DFT results

formula & space group & functional & result \\
\hline
CuAu$_2$Zn$_3$ & Cmmm & r2SCAN & ρλ along the worst axis 9.26 ×10⁻¹⁶ Ω m² \\
Ni2RhSn & C2/m & r2SCAN & ρλ along the worst axis 18.2 ×10⁻¹⁶ Ω m²; transport spin polarisation 57 % \\
La$_2$Pd$_2$In & P4/mbm & r2SCAN & ρλ along the worst axis 19.4 ×10⁻¹⁶ Ω m² \\
Zr$_2$Cu$_3$Ga$_4$ & Cmce & r2SCAN & ρλ along the worst axis 29.6 ×10⁻¹⁶ Ω m² \\
La$_2$Ni$_4$As$_3$P & P$\bar{4}$m2 & r2SCAN & ρλ along the worst axis 39.5 ×10⁻¹⁶ Ω m² \\
VPd$_6$Zn & P4/mmm & r2SCAN & ρλ along the worst axis 28.5 ×10⁻¹⁶ Ω m² \\
Ba$_3$TaNb$_4$O$_{15}$ & P4/mbm & r2SCAN & ρλ along the worst axis 292 ×10⁻¹⁶ Ω m² \\
BaRhIrCu & R3m & r2SCAN & ρλ along the worst axis 157 ×10⁻¹⁶ Ω m²; transport spin polarisation 14 % \\
V$_5$Mn$_3$ & P4/mmm & r2SCAN & ρλ along the worst axis 26.2 ×10⁻¹⁶ Ω m²; transport spin polarisation 9 % \\
Y$_3$Au$_2$Sn$_4$ & C2/m & r2SCAN & ρλ along the worst axis 32.2 ×10⁻¹⁶ Ω m² \\
Ti$_4$WCo$_5$ & P4/mmm & r2SCAN & ρλ along the worst axis 26.6 ×10⁻¹⁶ Ω m²; transport spin polarisation 26 % \\
Sc6Sb2Te3Se & C2/m & r2SCAN & ρλ along the worst axis 40.1 ×10⁻¹⁶ Ω m² \\
Tl$_5$Mg$_3$Br$_{12}$ & P$\bar{6}$2m & r2SCAN+rVV10 & ρλ along the worst axis 129 ×10⁻¹⁶ Ω m² \\
Hf$_2$PdPt$_5$ & Pbam & r2SCAN & ρλ along the worst axis 75.0 ×10⁻¹⁶ Ω m² \\
Hf$_8$AgZn$_3$ & P4/mmm & r2SCAN & ρλ along the worst axis 56.1 ×10⁻¹⁶ Ω m² \\
Ca$_3$Pt$_2$In & Immm & r2SCAN & ρλ along the worst axis 22.3 ×10⁻¹⁶ Ω m² \\
DyMnGe & Pnma & r2SCAN & ρλ along the worst axis 28.4 ×10⁻¹⁶ Ω m² \\
NaNiMnTe$_3$ & P2$_1$/m & r2SCAN & ρλ along the worst axis 110 ×10⁻¹⁶ Ω m²; transport spin polarisation 30 % \\
CuAuTe$_2$ & I$\bar{4}$2d & r2SCAN+rVV10 & ρλ along the worst axis 14.8 ×10⁻¹⁶ Ω m² \\
Y$_4$Bi$_2$N & I4/mmm & r2SCAN+rVV10 & ρλ along the worst axis 25.3 ×10⁻¹⁶ Ω m²; transport spin polarisation 15 % \\
Ca3Pd5Al2 & P4/mbm & r2SCAN & ρλ along the worst axis 17.1 ×10⁻¹⁶ Ω m² \\
Mo$_3$Rh$_5$ & Amm2 & r2SCAN & ρλ along the worst axis 14.3 ×10⁻¹⁶ Ω m² \\
Ti$_3$Cu$_2$Zn & P2/m & r2SCAN & ρλ along the worst axis 26.1 ×10⁻¹⁶ Ω m²; transport spin polarisation -17 % \\
Rh$_3$Pt$_2$Ga$_3$ & Immm & r2SCAN & ρλ along the worst axis 16.7 ×10⁻¹⁶ Ω m² \\